Relaxed structures from a DFT study of these cases:
- an O vacancy with added H near the interface of SiO2 on relaxed Si0.25Ge0.75(001)
- an O vacancy near the interface of SiO2 on relaxed Si0.25Ge0.75(001)

They can include metastable forms and reference structures, such as a clean host or a free molecule. Learned potentials proposed many of the starting structures, and made any amorphous part.

A periodic cell (Ge70H5O71Si66, charge -1), relaxed in r2SCAN:
212
Lattice="11.2212 0 0 0 11.2212 0 0.0683 0.5976 30.4881" pbc="T T T"
O 10.572 5.559 0.088
O 11.144 0.328 0.344
O 5.374 9.303 0.445
O 3.574 11.13 0.432
Ge 6.676 1.181 0.5
Ge 1.67 7.421 0.474
Si 4.797 4.817 0.711
Si 6.682 6.382 0.716
Si 0.975 1.493 0.829
Si 10.089 10.382 0.818
Si 9.637 4.493 0.888
Si 5.883 8.374 1.705
Si 2.767 0.375 1.82
Ge 5.672 2.94 1.931
Ge 2.907 5.815 1.864
Ge 8.347 0.191 2.025
Ge 0.101 8.649 1.95
Ge 11.047 3.041 2.116
Ge 8.312 5.753 2.316
Ge 4.176 1.603 3.327
Ge 1.458 4.412 3.331
Ge 4.3 7.266 3.276
Ge 7.047 9.822 3.313
Ge 1.584 10.025 3.31
Ge 9.864 7.275 3.413
Ge 9.707 1.597 3.52
Ge 7.016 4.196 3.587
Ge 0.038 0.136 4.743
Si 2.915 8.621 4.74
Ge 5.59 11.308 4.687
Si 2.828 3.007 4.752
Ge 5.569 5.748 4.786
Ge 0.031 5.79 4.775
Si 8.477 8.614 4.815
Si 8.435 2.941 4.99
Ge 1.437 1.597 6.129
Ge 1.474 7.226 6.124
Ge 7.063 7.171 6.137
Ge 6.995 1.489 6.192
Si 4.175 4.364 6.169
Si 9.86 4.384 6.199
Si 4.23 9.973 6.151
Si 9.854 9.979 6.165
Ge 2.845 0.158 7.542
Ge 5.633 8.594 7.535
Ge 0.028 2.985 7.564
Ge 5.584 2.961 7.555
Ge 2.821 5.773 7.561
Ge 8.458 5.768 7.572
Ge 0.025 8.598 7.558
Ge 8.463 11.342 7.579
Ge 4.201 1.576 9.013
Ge 9.839 1.577 8.988
Ge 7.046 4.341 8.98
Ge 1.438 4.359 9.001
Ge 4.225 7.197 8.974
Ge 9.829 7.197 9.004
Ge 7.05 9.948 8.997
Ge 1.45 9.976 8.998
Si 2.839 2.995 10.399
Si 8.464 2.972 10.371
Ge 11.22 5.742 10.398
Ge 5.608 5.756 10.381
Si 2.856 8.586 10.385
Si 8.427 8.583 10.394
Ge 5.635 11.37 10.402
Ge 11.242 11.38 10.413
Si 9.798 9.965 11.732
Ge 1.46 1.612 11.804
Ge 7.078 1.602 11.774
Si 9.822 4.327 11.765
Si 4.203 4.37 11.769
Ge 1.459 7.154 11.754
Ge 7.024 7.182 11.784
Si 4.237 9.953 11.759
Ge 5.651 3.051 13.148
Ge 8.431 5.713 13.136
Ge 11.179 8.543 13.066
Ge 11.237 3.015 13.22
Ge 2.836 5.728 13.22
Ge 5.571 8.567 13.211
Ge 2.908 11.384 13.153
Ge 8.466 11.365 13.172
Ge 1.389 9.945 14.407
Ge 9.825 7.113 14.53
Ge 4.333 1.616 14.585
Ge 9.829 1.597 14.62
Ge 7.086 9.917 14.582
Ge 1.437 4.357 14.736
Ge 6.993 4.451 14.662
Ge 4.172 7.149 14.694
Si 8.434 8.456 15.925
Si 2.652 8.576 15.913
Ge 0.062 11.335 15.926
Si 8.403 3.01 15.962
Ge 5.75 11.365 15.997
Si 2.876 2.888 16.055
Ge 11.209 5.843 16.124
Ge 5.722 5.948 16.196
Si 10.244 9.497 17.039
Ge 3.75 10.363 17.014
Si 2.011 0.858 17.099
Si 0.784 7.867 17.239
Si 4.344 4.306 17.34
Si 7.214 1.55 17.352
Ge 9.89 4.202 17.432
H 10.992 3.115 17.643
Si 7.44 7.096 17.629
O 8.428 0.908 18.289
Si 5.516 2.631 18.54
O 3.471 5.112 18.532
O 6.683 8.354 18.526
H 3.962 9.998 18.481
O 9.879 9.925 18.599
O 1.814 0.797 18.765
O 4.329 1.54 18.903
O 0.92 7.814 18.907
Si 9.014 11.058 19.352
O 1.034 5.321 19.534
Si 2.902 1.592 19.664
O 2.297 3.072 19.738
Si 2.475 4.65 19.717
Si 9.423 4.89 19.694
O 10.001 6.425 19.904
O 5.992 3.133 20.015
Si 0.367 6.733 19.971
Si 6.743 9.069 19.956
O 7.725 10.357 20.041
O 7.934 4.862 20.333
O 9.988 0.588 20.439
O 5.264 9.586 20.45
H 10.205 3.964 20.55
Si 6.596 4.269 20.968
O 5.543 5.481 21.09
O 7.246 8.003 21.088
O 3.136 1.063 21.162
O 2.978 5.069 21.192
O 3.88 7.51 21.301
O 0.755 7.156 21.486
Si 4.17 5.985 21.738
Si 4.431 8.976 21.701
Si 10.553 11.44 21.916
O 3.173 9.875 22.148
O 9.998 9.94 22.15
O 0.939 11.402 22.183
Si 2.556 11.364 22.343
O 6.842 3.547 22.391
Si 6.94 7.994 22.666
O 5.515 8.759 22.917
O 9.913 1.232 23.001
Si 0.517 6.911 23.06
O 6.897 6.478 23.213
O 11.049 5.483 23.382
O 4.188 5.841 23.35
O 8.105 8.711 23.495
Si 9.642 9.146 23.498
O 10.71 7.975 23.68
O 3.087 0.668 23.787
Si 6.572 3.064 23.9
O 1.909 7.041 23.863
O 5.186 2.254 24.06
O 7.713 1.994 24.311
Si 9.325 1.956 24.314
O 9.834 3.466 24.312
Si 3.19 6.329 24.525
Si 10.15 4.992 24.634
Si 7.192 5.917 24.7
O 6.6 4.407 24.83
O 9.755 10.092 24.765
Si 4.071 1.396 24.853
O 8.798 5.85 24.863
O 2.768 5.032 25.378
O 3.937 7.396 25.478
O 9.811 1.245 25.692
O 3.18 2.449 25.692
O 6.538 6.971 25.762
O 4.747 11.586 25.93
O 10.991 5.099 26.005
Si 10.258 10.944 25.992
O 0.65 10.841 26.127
Si 3.216 3.885 26.41
Si 5.2 7.596 26.468
O 5.244 9.17 26.878
O 4.663 4.207 27.051
Si 4.523 10.596 27.209
O 9.605 10.319 27.339
O 2.92 10.428 27.388
Si 1.448 11.043 27.525
O 2.209 3.855 27.649
Si 10.741 5.07 27.592
O 5.001 6.724 27.821
O 1.371 1.388 27.87
O 9.235 5.576 27.935
O 10.961 3.559 28.179
Si 5.239 5.164 28.215
O 6.803 4.764 28.325
O 0.582 6.107 28.257
Si 1.202 2.884 28.427
O 5.054 11.192 28.641
Si 10.306 9.762 28.687
O 0.648 10.226 28.674
O 10.337 8.162 28.859
Si 8.076 5.434 29.053
Si 0.178 7.087 29.49
O 4.521 4.941 29.646
H 7.425 2.324 29.739
O 7.543 6.836 29.721
O 9.496 10.405 29.922
O 1.583 2.875 29.988
O 8.669 4.477 30.24
Si 5.103 11.351 30.282
H 2.744 9.037 30.425

A periodic cell (Ge70H5O71Si66, net moment 1 μB), relaxed in r2SCAN:
212
Lattice="11.2212 0 0 0 11.2212 0 0.0683 0.5976 30.4881" pbc="T T T"
O 10.585 5.56 0.099
O 11.151 0.318 0.355
O 5.385 9.303 0.448
O 3.584 11.127 0.44
Ge 6.685 1.178 0.498
Ge 1.681 7.423 0.48
Si 4.806 4.821 0.713
Si 6.691 6.385 0.721
Si 0.981 1.487 0.822
Si 10.095 10.374 0.826
Si 9.645 4.494 0.89
Si 5.891 8.376 1.708
Si 2.774 0.376 1.821
Ge 5.681 2.938 1.928
Ge 2.916 5.816 1.868
Ge 8.353 0.19 2.028
Ge 0.111 8.645 1.957
Ge 11.058 3.038 2.111
Ge 8.32 5.753 2.32
Ge 4.185 1.605 3.328
Ge 1.466 4.409 3.33
Ge 4.309 7.266 3.28
Ge 7.055 9.823 3.317
Ge 1.593 10.024 3.313
Ge 9.872 7.273 3.417
Ge 9.718 1.596 3.518
Ge 7.024 4.194 3.586
Ge 0.047 0.136 4.743
Si 2.925 8.622 4.743
Ge 5.597 11.307 4.687
Si 2.838 3.007 4.752
Ge 5.579 5.747 4.787
Ge 0.04 5.787 4.775
Si 8.487 8.614 4.818
Si 8.445 2.941 4.988
Ge 1.446 1.596 6.129
Ge 1.483 7.224 6.122
Ge 7.074 7.169 6.138
Ge 7.005 1.488 6.19
Si 4.185 4.364 6.17
Si 9.869 4.382 6.199
Si 4.239 9.973 6.153
Si 9.865 9.98 6.167
Ge 2.854 0.157 7.542
Ge 5.643 8.592 7.534
Ge 0.038 2.984 7.564
Ge 5.595 2.959 7.553
Ge 2.83 5.772 7.561
Ge 8.469 5.766 7.575
Ge 0.037 8.596 7.557
Ge 8.472 11.343 7.578
Ge 4.21 1.575 9.012
Ge 9.849 1.576 8.987
Ge 7.056 4.337 8.98
Ge 1.448 4.357 8.999
Ge 4.234 7.196 8.972
Ge 9.844 7.195 9.004
Ge 7.061 9.947 8.994
Ge 1.461 9.974 8.997
Si 2.848 2.993 10.399
Si 8.476 2.971 10.373
Ge 11.232 5.738 10.401
Ge 5.615 5.752 10.376
Si 2.868 8.585 10.386
Si 8.44 8.583 10.39
Ge 0.031 11.378 10.41
Ge 5.644 11.367 10.399
Si 9.813 9.962 11.729
Ge 1.467 1.61 11.802
Ge 7.086 1.597 11.772
Si 9.831 4.327 11.768
Si 4.214 4.366 11.767
Ge 1.474 7.152 11.756
Ge 7.034 7.179 11.769
Si 4.244 9.957 11.759
Ge 5.652 3.039 13.145
Ge 8.434 5.718 13.131
Ge 11.196 8.544 13.064
Ge 11.245 3.014 13.219
Ge 2.844 5.714 13.223
Ge 5.589 8.564 13.199
Ge 2.914 11.384 13.155
Ge 8.488 11.369 13.166
Ge 1.402 9.942 14.411
Ge 9.847 7.097 14.52
Ge 4.336 1.613 14.588
Ge 9.837 1.598 14.621
Ge 7.013 4.431 14.649
Ge 7.077 9.94 14.567
Ge 1.442 4.352 14.739
Ge 4.171 7.172 14.677
Si 8.518 8.535 15.883
Si 2.663 8.58 15.929
Ge 0.082 11.347 15.923
Si 8.408 2.998 15.972
Ge 5.751 11.368 16.011
Si 2.874 2.88 16.059
Ge 11.22 5.838 16.131
Ge 5.65 5.867 16.162
Ge 3.758 10.364 17.032
Si 2.02 0.854 17.114
Si 10.302 9.522 17.07
Si 0.803 7.854 17.251
Si 7.214 1.548 17.366
Ge 9.887 4.202 17.438
Si 4.309 4.276 17.391
Si 7.237 7.278 17.409
H 10.979 3.127 17.693
O 8.433 0.906 18.295
O 3.427 5.106 18.549
O 6.617 8.356 18.514
H 3.967 9.997 18.498
Si 5.509 2.609 18.571
O 9.894 9.93 18.619
O 1.803 0.794 18.774
O 4.312 1.525 18.902
O 0.92 7.789 18.915
Si 9.015 11.061 19.365
O 0.988 5.295 19.559
Si 2.892 1.578 19.682
Si 2.439 4.64 19.747
Si 9.399 4.88 19.707
O 2.289 3.059 19.761
O 9.964 6.425 19.867
O 5.984 3.091 20.049
Si 0.337 6.722 19.979
Si 6.713 9.073 19.963
O 7.713 10.339 20.011
O 7.868 4.888 20.238
O 5.242 9.59 20.45
O 9.972 0.594 20.456
H 10.14 3.962 20.602
Si 6.582 4.263 20.969
O 5.505 5.452 21.083
O 7.216 7.982 21.059
O 3.145 1.042 21.169
O 2.939 5.077 21.213
O 3.872 7.503 21.288
O 0.704 7.159 21.489
Si 4.148 5.981 21.749
Si 4.413 8.967 21.707
Si 10.552 11.446 21.935
O 3.158 9.863 22.159
O 9.999 9.946 22.161
O 0.94 11.409 22.182
O 6.891 3.565 22.387
Si 2.554 11.357 22.359
Si 6.932 7.975 22.65
O 5.512 8.745 22.905
O 9.921 1.243 23.015
Si 0.499 6.918 23.072
O 6.898 6.459 23.189
O 11.025 5.493 23.383
O 4.186 5.852 23.357
O 8.104 8.695 23.458
Si 9.633 9.151 23.507
O 10.714 7.994 23.705
O 3.092 0.664 23.794
O 1.906 7.04 23.844
Si 6.581 3.064 23.892
O 5.194 2.249 24.021
O 7.717 1.995 24.312
Si 9.329 1.959 24.333
O 9.836 3.469 24.332
Si 3.181 6.337 24.532
Si 10.141 4.999 24.647
Si 7.18 5.914 24.691
Si 4.086 1.404 24.846
O 6.587 4.405 24.821
O 9.698 10.1 24.773
O 8.784 5.852 24.866
O 2.758 5.042 25.381
O 3.92 7.411 25.48
O 9.812 1.244 25.706
O 3.2 2.467 25.674
O 6.519 6.98 25.732
O 4.764 11.604 25.927
O 10.991 5.123 26.008
Si 10.241 10.936 26
O 0.634 10.812 26.114
Si 3.22 3.895 26.409
Si 5.193 7.609 26.461
O 5.245 9.182 26.865
O 4.665 4.227 27.049
Si 4.526 10.607 27.202
O 9.598 10.312 27.351
O 2.921 10.442 27.365
Si 1.441 11.038 27.506
O 2.213 3.846 27.645
Si 10.747 5.078 27.596
O 1.35 1.386 27.834
O 5.011 6.739 27.817
O 9.242 5.587 27.941
O 10.961 3.563 28.172
Si 5.245 5.179 28.213
O 6.809 4.775 28.325
O 0.595 6.104 28.267
Si 1.198 2.875 28.412
O 5.051 11.192 28.641
Si 10.312 9.758 28.692
O 0.653 10.228 28.668
O 10.348 8.159 28.867
Si 8.082 5.44 29.056
Si 0.189 7.086 29.497
O 4.528 4.958 29.646
H 7.44 2.326 29.743
O 7.55 6.841 29.728
O 9.504 10.396 29.932
O 1.584 2.852 29.972
O 8.675 4.482 30.242
Si 5.109 11.349 30.281
H 2.754 9.042 30.44

A periodic cell (Ge70H5O71Si66, charge +1), relaxed in r2SCAN:
212
Lattice="11.2212 0 0 0 11.2212 0 0.0683 0.5976 30.4881" pbc="T T T"
O 10.592 5.56 0.106
O 11.154 0.31 0.362
O 5.39 9.303 0.45
O 3.59 11.124 0.445
Ge 6.69 1.175 0.497
Ge 1.686 7.421 0.478
Si 4.809 4.819 0.712
Si 6.695 6.383 0.722
Si 0.984 1.481 0.82
Si 10.097 10.367 0.829
Si 9.648 4.493 0.888
Si 5.895 8.374 1.707
Si 2.778 0.374 1.822
Ge 5.686 2.935 1.924
Ge 2.92 5.814 1.867
Ge 8.356 0.186 2.028
Ge 0.116 8.639 1.957
Ge 11.061 3.035 2.108
Ge 8.324 5.75 2.321
Ge 4.191 1.603 3.326
Ge 1.471 4.404 3.326
Ge 4.313 7.263 3.279
Ge 7.06 9.819 3.317
Ge 1.597 10.02 3.312
Ge 9.877 7.269 3.415
Ge 9.722 1.593 3.515
Ge 7.028 4.189 3.583
Ge 0.052 0.131 4.739
Si 2.93 8.618 4.741
Ge 5.601 11.303 4.684
Si 2.844 3.004 4.75
Ge 5.584 5.742 4.783
Ge 0.044 5.781 4.771
Si 8.492 8.61 4.817
Si 8.45 2.937 4.986
Ge 1.451 1.591 6.125
Ge 1.487 7.218 6.117
Ge 7.08 7.162 6.135
Ge 7.009 1.483 6.184
Si 4.191 4.36 6.167
Si 9.875 4.377 6.197
Si 4.244 9.969 6.151
Si 9.87 9.977 6.163
Ge 2.859 0.152 7.539
Ge 5.601 2.954 7.547
Ge 5.649 8.586 7.529
Ge 0.044 2.978 7.56
Ge 2.834 5.768 7.556
Ge 8.476 5.76 7.575
Ge 0.042 8.59 7.552
Ge 8.477 11.341 7.572
Ge 4.214 1.573 9.006
Ge 9.855 1.571 8.982
Ge 7.062 4.326 8.978
Ge 1.455 4.351 8.994
Ge 4.238 7.192 8.965
Ge 9.853 7.191 9.002
Ge 7.069 9.943 8.986
Ge 1.465 9.969 8.993
Si 2.851 2.985 10.396
Si 8.486 2.964 10.374
Ge 5.616 5.743 10.367
Ge 11.24 5.729 10.398
Si 2.874 8.58 10.382
Si 8.449 8.582 10.383
Ge 0.037 11.374 10.406
Ge 5.651 11.363 10.39
Ge 7.039 7.173 11.75
Si 9.822 9.956 11.726
Ge 1.469 1.606 11.8
Ge 7.088 1.586 11.772
Si 9.839 4.322 11.765
Si 4.218 4.358 11.761
Ge 1.484 7.15 11.755
Si 4.244 9.963 11.75
Ge 5.651 3.029 13.141
Ge 8.437 5.721 13.117
Ge 11.209 8.544 13.062
Ge 0.029 3.011 13.217
Ge 2.844 5.692 13.224
Ge 5.597 8.557 13.176
Ge 2.918 11.383 13.155
Ge 8.51 11.369 13.167
Ge 1.409 9.942 14.411
Ge 9.866 7.078 14.505
Ge 4.335 1.614 14.592
Ge 9.842 1.602 14.627
Ge 7.035 4.416 14.628
Ge 7.049 9.951 14.553
Ge 1.44 4.347 14.747
Ge 4.161 7.196 14.652
Si 2.667 8.585 15.943
Si 8.584 8.578 15.853
Ge 0.098 11.358 15.919
Si 8.412 2.997 15.983
Ge 5.749 11.376 16.023
Si 2.875 2.88 16.065
Ge 5.62 5.814 16.14
Ge 11.223 5.835 16.14
Ge 3.76 10.368 17.047
Si 2.027 0.857 17.13
Si 10.342 9.548 17.096
Si 7.02 7.493 17.182
Si 0.812 7.847 17.262
Si 7.214 1.552 17.377
Si 4.283 4.268 17.432
Ge 9.878 4.21 17.454
H 10.967 3.141 17.72
O 8.436 0.912 18.3
O 6.618 8.309 18.521
H 3.973 9.998 18.51
Si 5.508 2.603 18.596
O 3.403 5.121 18.562
O 9.907 9.942 18.631
O 1.799 0.794 18.783
O 4.304 1.526 18.908
O 0.916 7.786 18.921
Si 9.019 11.07 19.376
O 0.964 5.296 19.573
Si 2.885 1.582 19.698
Si 9.385 4.887 19.729
O 2.281 3.064 19.754
Si 2.417 4.646 19.767
O 9.945 6.438 19.854
Si 0.321 6.729 19.992
Si 6.71 9.065 19.978
O 7.706 10.326 19.979
O 5.996 3.073 20.067
O 7.84 4.907 20.214
O 5.233 9.571 20.434
O 9.961 0.601 20.471
H 10.116 3.976 20.634
Si 6.577 4.261 20.982
O 5.481 5.432 21.082
O 7.217 7.97 21.054
O 3.142 1.052 21.181
O 2.917 5.079 21.23
O 3.867 7.495 21.288
O 0.681 7.172 21.496
Si 4.405 8.96 21.707
Si 4.136 5.975 21.764
Si 10.549 11.45 21.951
O 3.157 9.865 22.147
O 9.989 9.951 22.167
O 0.939 11.406 22.18
O 6.911 3.572 22.394
Si 2.552 11.358 22.369
Si 6.931 7.964 22.653
O 5.515 8.746 22.893
O 9.928 1.251 23.025
Si 0.493 6.929 23.085
O 6.89 6.449 23.184
O 11.013 5.507 23.385
O 4.183 5.852 23.369
O 8.105 8.683 23.451
Si 9.628 9.158 23.519
O 10.722 8.015 23.723
O 3.095 0.658 23.8
O 1.909 7.044 23.837
Si 6.586 3.061 23.898
O 5.198 2.244 24.007
O 7.721 1.994 24.319
Si 9.333 1.965 24.348
O 9.834 3.476 24.335
Si 3.175 6.343 24.544
Si 10.135 5.006 24.653
Si 7.173 5.912 24.694
Si 4.091 1.408 24.847
O 6.582 4.403 24.824
O 9.671 10.117 24.777
O 8.777 5.857 24.865
O 2.746 5.05 25.39
O 3.916 7.42 25.484
O 9.819 1.251 25.718
O 3.206 2.478 25.662
O 6.511 6.985 25.724
O 4.768 11.612 25.93
O 10.99 5.133 26.009
Si 10.235 10.937 26.008
O 0.627 10.8 26.111
Si 3.22 3.9 26.411
Si 5.191 7.616 26.464
O 5.249 9.188 26.862
O 4.665 4.236 27.046
Si 4.526 10.611 27.201
O 9.594 10.311 27.357
O 2.921 10.443 27.358
Si 1.439 11.033 27.5
O 2.216 3.84 27.648
Si 10.749 5.078 27.598
O 1.344 1.382 27.823
O 5.015 6.745 27.819
O 9.246 5.589 27.944
O 10.961 3.561 28.167
Si 5.247 5.184 28.213
O 6.81 4.777 28.325
O 0.6 6.1 28.271
Si 1.196 2.869 28.407
O 5.049 11.193 28.643
Si 10.313 9.755 28.695
O 0.654 10.225 28.667
O 10.351 8.155 28.87
Si 8.084 5.44 29.055
Si 0.192 7.083 29.498
O 4.53 4.961 29.647
H 7.452 2.326 29.747
O 7.553 6.841 29.731
O 9.506 10.388 29.938
O 1.582 2.842 29.968
O 8.677 4.482 30.244
Si 5.112 11.348 30.28
H 2.762 9.043 30.447

A periodic cell (Ge70H5O71Si66, net moment 1 μB), relaxed in r2SCAN:
212
Lattice="11.2212 0 0 0 11.2212 0 0.0683 0.5976 30.4881" pbc="T T T"
O 10.58 5.558 0.091
O 11.149 0.329 0.346
O 3.579 11.133 0.431
Ge 6.682 1.18 0.495
Ge 1.676 7.425 0.47
O 5.374 9.304 0.459
Si 4.799 4.817 0.708
Si 6.682 6.384 0.714
Si 0.979 1.496 0.82
Si 10.093 10.385 0.82
Si 9.637 4.495 0.882
Si 5.888 8.373 1.71
Si 2.772 0.38 1.814
Ge 5.679 2.94 1.924
Ge 2.911 5.818 1.859
Ge 0.108 8.65 1.948
Ge 8.352 0.195 2.024
Ge 11.051 3.043 2.107
Ge 8.315 5.756 2.311
Ge 4.183 1.606 3.321
Ge 1.462 4.412 3.322
Ge 4.304 7.264 3.274
Ge 7.056 9.825 3.311
Ge 1.591 10.027 3.305
Ge 9.869 7.277 3.407
Ge 9.715 1.599 3.515
Ge 7.022 4.197 3.58
Ge 0.045 0.138 4.736
Si 2.835 3.01 4.743
Si 2.922 8.624 4.734
Ge 5.597 11.309 4.679
Ge 5.575 5.747 4.78
Ge 0.037 5.791 4.765
Si 8.486 8.618 4.81
Si 8.443 2.945 4.983
Ge 1.444 1.599 6.119
Ge 1.48 7.226 6.113
Ge 7.07 7.174 6.126
Si 4.239 9.975 6.143
Ge 7.003 1.49 6.181
Si 4.181 4.365 6.162
Si 9.868 4.387 6.19
Si 9.864 9.983 6.16
Ge 2.855 0.16 7.528
Ge 5.593 2.961 7.542
Ge 0.036 8.598 7.548
Ge 5.641 8.595 7.524
Ge 0.037 2.987 7.554
Ge 2.826 5.774 7.552
Ge 8.466 5.774 7.56
Ge 8.47 11.347 7.569
Ge 4.21 1.576 8.999
Ge 9.85 1.58 8.976
Ge 7.056 4.345 8.961
Ge 1.444 4.36 8.992
Ge 4.231 7.198 8.961
Ge 9.839 7.199 8.992
Ge 7.06 9.949 8.984
Ge 1.465 9.977 8.983
Si 2.848 2.992 10.385
Si 8.477 2.985 10.353
Ge 11.221 5.74 10.39
Ge 5.615 5.755 10.362
Si 2.865 8.587 10.376
Si 8.441 8.587 10.381
Ge 0.037 11.38 10.394
Ge 5.643 11.369 10.387
Ge 7.087 1.615 11.743
Si 4.211 4.368 11.748
Ge 1.458 7.158 11.74
Si 4.245 9.956 11.749
Si 9.819 9.969 11.714
Ge 1.47 1.609 11.789
Si 9.825 4.33 11.764
Ge 7.033 7.181 11.758
Ge 5.653 3.045 13.127
Ge 8.423 5.719 13.131
Ge 11.185 8.547 13.067
Ge 2.912 11.381 13.143
Ge 8.502 11.402 13.124
Ge 11.247 3.01 13.205
Ge 2.831 5.717 13.189
Ge 5.593 8.566 13.187
Ge 1.404 9.942 14.409
Ge 9.838 7.09 14.53
Ge 7.115 9.961 14.511
Ge 4.346 1.608 14.565
Ge 9.855 1.595 14.619
Ge 4.163 7.153 14.641
Ge 1.449 4.345 14.717
Ge 7.008 4.422 14.652
Si 2.677 8.574 15.911
Si 8.523 8.569 15.873
Ge 0.098 11.339 15.938
Si 2.884 2.864 16.033
Si 8.425 2.998 15.963
Ge 5.775 11.362 15.972
Ge 11.235 5.823 16.117
Ge 5.601 5.856 16.151
Ge 3.796 10.35 17.012
Si 2.055 0.846 17.115
Si 6.623 7.891 17.07
Si 10.312 9.516 17.1
Si 0.833 7.833 17.247
Si 7.215 1.547 17.34
Si 4.256 4.276 17.395
Ge 9.844 4.249 17.457
H 10.843 3.217 18.009
O 8.422 0.906 18.291
O 3.277 5.08 18.489
H 7.737 6.303 18.517
H 4.019 9.999 18.483
Si 5.54 2.649 18.56
O 6.59 8.468 18.605
O 9.887 9.939 18.638
O 1.858 0.8 18.774
O 1.018 7.701 18.898
O 4.363 1.585 18.997
Si 8.811 5.554 19.208
Si 9.027 11.091 19.38
Si 2.916 1.58 19.723
O 0.868 5.217 19.654
O 9.918 6.635 19.735
O 2.278 3.045 19.848
Si 2.365 4.63 19.755
O 6.215 3.153 19.947
Si 0.299 6.706 19.958
Si 6.713 9.165 20.049
O 7.74 10.403 20.087
O 10.006 0.613 20.458
O 8.135 4.832 20.51
O 5.26 9.698 20.565
Si 6.701 4.258 21.003
O 5.579 5.423 21.04
O 7.211 8.029 21.104
O 3.145 0.987 21.192
O 2.972 5.142 21.151
O 3.987 7.516 21.285
O 0.633 7.158 21.469
Si 4.221 5.975 21.706
Si 4.438 8.987 21.779
Si 10.546 11.446 21.947
O 3.139 9.821 22.227
O 9.978 9.948 22.162
O 0.93 11.39 22.216
O 6.848 3.51 22.413
Si 2.543 11.326 22.392
Si 6.942 7.983 22.701
O 9.906 1.244 23.02
O 5.531 8.761 22.984
Si 0.5 6.911 23.058
O 6.893 6.452 23.2
O 4.221 5.809 23.315
O 11.011 5.499 23.385
O 8.138 8.661 23.508
Si 9.658 9.151 23.521
O 10.766 8.018 23.722
O 3.082 0.648 23.819
O 1.937 6.993 23.779
Si 6.568 3.042 23.929
O 5.178 2.24 24.068
O 7.707 1.975 24.348
Si 9.321 1.959 24.342
O 9.809 3.474 24.321
Si 3.205 6.295 24.482
Si 10.132 4.998 24.647
Si 7.18 5.906 24.704
O 6.592 4.396 24.838
O 9.723 10.121 24.771
Si 4.071 1.382 24.876
O 8.783 5.858 24.877
O 2.78 5.002 25.339
O 3.927 7.375 25.44
O 9.828 1.258 25.715
O 3.174 2.429 25.709
O 6.519 6.97 25.744
O 4.761 11.578 25.943
O 10.987 5.105 26.006
Si 10.253 10.949 26.007
O 0.644 10.825 26.13
Si 3.21 3.876 26.405
Si 5.175 7.585 26.451
O 5.218 9.154 26.868
O 4.655 4.194 27.052
Si 4.52 10.586 27.217
O 9.598 10.32 27.349
O 2.916 10.438 27.395
Si 1.44 11.045 27.528
O 2.19 3.864 27.633
Si 10.737 5.077 27.595
O 4.976 6.712 27.802
O 1.351 1.392 27.859
O 9.232 5.587 27.934
O 10.95 3.568 28.185
Si 5.231 5.159 28.209
O 6.799 4.771 28.317
O 0.582 6.113 28.256
Si 1.192 2.888 28.419
O 5.062 11.174 28.647
Si 10.302 9.764 28.695
O 0.644 10.231 28.681
O 10.334 8.165 28.869
Si 8.07 5.44 29.048
Si 0.179 7.09 29.491
O 4.521 4.941 29.646
H 7.435 2.325 29.737
O 7.537 6.841 29.718
O 9.493 10.406 29.931
O 1.586 2.875 29.978
O 8.664 4.484 30.236
Si 5.108 11.347 30.284
H 2.751 9.043 30.429
